Simulation summary

(0001) face of wurtzite-structure ZnO after hydroxylation, carrying 5.6 OH bridges per nm², surface O atom (bonded to Zn, and to C of the adsorbate; accepting an H bond from O; 0.7 Å above the adsorbate-free surface's top heavy atom) beside intact adsorbed Mo(CO)6, areal coverage of 0.92 per square nanometer
functional: r2SCAN+rVV10
remark: the slab has an unscreened polarization field; a bond of the surface opens
bond length d(O-Zn): 2.01 Å
O(surface)-C(adsorbate) bond distance: 1.28 Å
acceptor···H separation in the H bond accepted from O–H: 1.93 Å